formula & system & method & remark & result \\
\hline
amorphous In-Ga-Zn-O (In:Ga:Zn = 3:2:1) & In atom (neighbours O at 2.13, 2.15, 2.16, 2.17, 2.18 and 2.42 Å; nearest metal Ga at 2.86 Å; 5.12 Å from the defect) at an O vacancy holding one H (charge 0; as H on metal; the missing O was bonded to 1 Ga and 3 Zn; nearest metals Zn at 1.7 Å, Ga at 1.8 Å, Zn at 2.0 Å, In at 3.2 Å and Ga at 3.5 Å) & r²SCAN & not checked against measurements; a learned potential made the glass; this method's Ga and In couplings were 30 to 70% too small in two measured radicals; the isotropic part lacks core polarization; this form is never the stable one in HSE06 & isotropic hyperfine constant A_iso of ¹¹⁵In 47.2 MHz; ¹¹⁵In hyperfine coupling tensor principal component (smallest in magnitude) 43.4 MHz; ¹¹⁵In hyperfine coupling tensor principal component (intermediate in magnitude) 43.8 MHz; largest-magnitude eigenvalue of the In-115 hyperfine matrix 54.3 MHz \\
amorphous InGaZnO4 of low density (5.53 g/cm³) & O atom (bonded to 3 Ga at 1.82 to 2.10 Å), defect-free, quenched sample 1 & r²SCAN with semicore states & such values missed their lab check; a learned potential made the glass & ¹⁷O quadrupolar coupling constant C_Q 5.26 MHz \\
the first transition state in the aqueous cleavage of the Si-F bond of Si(OSiH3)2(OH)-F (a cluster model of fluorinated SiO2) by water & 3 further explicit waters, in pure water, associative path; at this point: Si-O forms & B3LYP-D4/C-PCM & - & Si–F distance to the leaving group 1.655 Å; magnitude of the imaginary frequency ν‡ 132 cm-1; bond-forming Si–O distance 2.369 Å; angle of the bond being formed to the leaving-group bond 177 deg \\
the second transition state in the aqueous cleavage of the Si-O bond of Si(OH)3-OCH3 (a cluster model of deposited SiO2) by OH⁻ & 3 further explicit waters, etchant at 1 mol/L, associative path; at this point: Si-O breaks & B3LYP-D4/C-PCM & - & Si–O distance to the leaving group 2.402 Å; magnitude of the imaginary frequency ν‡ 130 cm-1 \\